DFT results

LaScTa2O8 (Cm) / PBE (remark: doubtful: it includes the strain energy of another functional's geometry) / energy of formation -3.21 eV per atom
Hg3S2Te (P3m1) / LDA / energy of formation -0.17 eV per atom
ordered In0.5Ga0.5N (Cm) / r²SCAN (remark: doubtful: it includes the strain energy of another functional's geometry) / energy of formation -0.30 eV per atom
Hf4TiS2Se8 (P3m1) / PBE+D3(BJ) / energy of formation -1.35 eV per atom
MgY2Se4 (P-6m2) / PBE / energy of formation -1.48 eV per atom
TiMo (Pm-3m) / LDA / energy of formation -0.09 eV per atom
Nb9Ni4Ga (I4/mcm) / PBE / energy of formation -0.20 eV per atom
Na3AlCSe (Ima2) / SevenNet-0+D3(BJ) (machine-learned potential) / energy of formation -0.21 eV per atom
RbNbNCl (P-6m2) / MACE-MPA-0 (machine-learned potential) / energy of formation -0.42 eV per atom
ZrPtSe4 (P2/m) / r2SCAN+D3(BJ) / energy of formation -0.91 eV per atom
ZrSiO4 (zirconium(IV) silicate) (P2_1) / PBE / energy of formation -2.97 eV per atom [experiment: ZrSiO4 (phase not stated): formation enthalpy -2023.8 kJ/mol (298 K)]
GeSc2Se2Te2 (I-4m2) / AM05 (remark: doubtful: it includes the strain energy of another functional's geometry) / energy of formation -0.96 eV per atom
CrAsO4 (chromic arsenate) (Cmcm) / PBE (remark: not the ground state; doubtful: it includes the strain energy of another functional's geometry) / energy of formation -1.35 eV per atom [experiment: CrAsO4 (phase not stated): formation enthalpy -1062.1 kJ/mol (298.15 K)]
Sr2ScBiO6 (P4/mmm) / PBE / energy of formation -2.34 eV per atom
Ag5CuSn2 (Pmm2) / PBEsol+D3 (remark: doubtful: it includes the strain energy of another functional's geometry) / energy of formation -0.04 eV per atom
Eu2Al2GeS7 (P-42_1m) / PBE+U / energy of formation -1.57 eV per atom
ordered GeS0.25Se0.75 (Pm) / r2SCAN+rVV10 / energy of formation -0.24 eV per atom
GaAlSe3 (Imma) / optB88-vdW / energy of formation -0.53 eV per atom
HfPtS4 (P2/m) / PBE+D3(BJ) / energy of formation -0.99 eV per atom
HfPtSi (Pnma) / MACE-MPA-0 (machine-learned potential) / energy of formation -1.11 eV per atom
YScInN3 (Imm2) / r²SCAN / energy of formation -1.32 eV per atom
Li2MnCr3O8 (P6_3mc) / PBE / energy of formation -1.98 eV per atom
ordered Ta0.5Nb0.5O2 (Cmmm) / LDA / energy of formation -3.11 eV per atom
ordered GaSe0.25S0.75 (P3m1) / PET-OMAD-S+D3(BJ) (machine-learned potential) / energy of formation -0.67 eV per atom